First-principles data

| Compound | Space group | Case | experiment | Method | Result |
|---|---|---|---|---|---|
| GaInO₃ | R3c | - | - | r2SCAN | lattice constant a 5.264 Å; lattice constant c 13.82 Å |
| InGa3Sb4 | R3m | Sn substituting for Ga (site 2 of 3), 1 in 12 | - | LDA | lattice constant a 4.393 Å; lattice constant c 42.74 Å; mean distance from the doped site to its 4 nearest neighbours 2.813 Å; change in volume per atom 2.171 % |
| Al₂NP | P3m1 | Si dopant on a P site (Si_P), 11.1% Si doping | - | PBEsol | lattice constant a 3.434 Å; lattice constant c 5.877 Å; mean distance from the doped site to its 4 nearest neighbours 2.351 Å; change in volume per atom -0.046 % |
| WMo7N8 | P-6m2 | - | - | PBE | lattice constant a 2.862 Å; lattice constant c 22.86 Å |
| Si₃C | P-4m2 | Ga dopant on a Si site (Ga_Si) (next to 2 C), doped at 1 in 24, biaxially strained by +1.2% in the (001) plane | - | PBEsol | lattice constant a 3.454 Å; lattice constant c 5.011 Å; mean distance from the doped site to its 2 nearest neighbours 2.102 Å; change in volume per atom 0.997 % |
| Cr3NiSb4 | P-3m1 | - | - | PBEsol | lattice constant a 3.949 Å; lattice constant c 11.09 Å |
| GeSb₂SeTe₃ | R3m | - | - | rev-vdW-DF2 | lattice constant a 4.220 Å; lattice constant c 40.70 Å; density 6.175 g/cm³; mean distance to the nearest neighbour 2.955 Å; mean spacing of the layers 13.57 Å |
| MnMg₆LiO₈ | P4/mmm | - | - | PBEsol | lattice constant a 4.194 Å; lattice constant c 8.404 Å |
| La2GaAlO6 | I4/m | Y substituting for La, 1 in 8 | - | PBEsol | lattice constant a 5.373 Å; lattice constant c 7.704 Å; mean distance from the doped site to its 12 nearest neighbours 2.669 Å; change in volume per atom -0.807 % |
| MoP | P-6m2 | - | a = 3.223, c = 3.191 Å (WC type), density 7.34 g/cm³ (hexagonal, 298 K) | PBEsol | lattice constant a 3.211 Å; lattice constant c 3.173 Å; density 7.440 g/cm³; mean distance to the nearest neighbour 2.440 Å; shortest distance between two atoms 2.440 Å |
| InAlN2 | Pna21 | O substituting for N (site 2 of 2), 12.5% O | - | r2SCAN | lattice constant a 5.714 Å; lattice constant b 6.711 Å; lattice constant c 5.391 Å; mean distance from the doped site to its 2 nearest neighbours 1.852 Å; change in volume per atom 1.489 % |
| ordered BiTe₀.₅Se₀.₅ | P3m1 | Cl dopant on a Te site (Cl_Te) (site 3 of 3), 1/9 substitution | - | PBE+D3(BJ) | lattice constant a 4.330 Å; lattice constant c 22.93 Å; mean distance from the doped site to its 6 nearest neighbours 3.202 Å; change in volume per atom -0.014 % |
| ordered In₀.₂Ga₀.₄Al₀.₄Sb | Cm | Te dopant on a Sb site (Te_Sb) (next to 1 Al and 3 In), 1/15 substitution | - | PBE | lattice constant a 7.792 Å; lattice constant b 4.483 Å; lattice constant c 18.35 Å; mean distance from the doped site to its 4 nearest neighbours 2.880 Å; change in volume per atom 0.964 % |
| Ti₂Zr | P6/mmm | Y dopant on a Zr site (Y_Zr), 8.33% Y doping | - | PBEsol | lattice constant a 4.659 Å; lattice constant c 2.990 Å; mean distance from the doped site to its 14 nearest neighbours 3.103 Å; change in volume per atom 0.810 % |
| Ti2TaNi2Al11 | P4mm | - | - | PBE | lattice constant a 3.900 Å; lattice constant c 15.87 Å |
| InGaAl2O6 | R3 | N substituting for O (3-fold site), 8.33% N | - | PBE | lattice constant a 5.093 Å; lattice constant c 13.54 Å; mean distance from the doped site to its 3 nearest neighbours 1.996 Å; change in volume per atom 1.083 % |
| double perovskite WCa₃O₆ | - | Cl dopant on an O site (Cl_O) (site 3 of 3), 4.17% Cl doping | - | r2SCAN | lattice constant a 5.663 Å; lattice constant b 5.865 Å; lattice constant c 9.797 Å; mean distance from the doped site to its nearest neighbour 2.534 Å; change in volume per atom 3.093 % |
| ordered Si₀.₅Ge₀.₅ | R3m | Ga dopant on a Si site (Ga_Si) (site 1 of 5), 6.67% Ga doping | - | PBEsol | lattice constant a 3.932 Å; lattice constant c 47.80 Å; mean distance from the doped site to its 4 nearest neighbours 2.412 Å; change in volume per atom 0.355 % |
| Ni₂Co₄Rh | R3m | - | - | PBE | lattice constant a 2.548 Å; lattice constant c 43.14 Å; density 9.365 g/cm³; mean distance to the nearest neighbour 2.489 Å; shortest distance between two atoms 2.476 Å |
| RuPbO₄ | P-42₁m | - | - | PBEsol | lattice constant a 4.727 Å; lattice constant c 6.646 Å; density 8.324 g/cm³; mean distance to the nearest neighbour 1.968 Å; shortest distance between two atoms 1.928 Å |
| ordered PtSSe₀.₅Te₀.₅ | Pm | - | - | PBE+D3(BJ) | lattice constant a 4.728 Å; lattice constant b 3.754 Å; lattice constant c 6.505 Å |
| VGe₃ | Pm-3n | - | - | PBE | lattice constant a 5.094 Å |
| SiAl₇ | P4/mmm | Sn dopant on a Si site (Sn_Si), 1/8 substitution | - | PBEsol | lattice constant a 5.688 Å; lattice constant c 3.978 Å; mean distance from the doped site to its 12 nearest neighbours 2.915 Å; change in volume per atom 1.331 % |
| GaAlN2 | Cm | C substituting for N (site 4 of 6), 1 in 18 | - | PBE | lattice constant a 11.71 Å; lattice constant b 3.178 Å; lattice constant c 7.545 Å; mean distance from the doped site to its 4 nearest neighbours 1.970 Å; change in volume per atom 0.862 % |